Calculated properties

- InGaAl5PAs6 (Cm, monoclinic): optB88-vdW alloy formation enthalpy from the P1 parent compounds In2Al5PAs6 and Ga2Al5PAs6 1.992 meV per atom